* orthorhombic HfO$_8$Ti$_2$Zr (space group #47): DFT (LDA) (remark: doubtful: it includes the strain energy of another functional's geometry) alloy formation enthalpy from the Pmmm parent compounds HfTiO$_4$ and ZrTiO$_4$ -0.337 meV/atom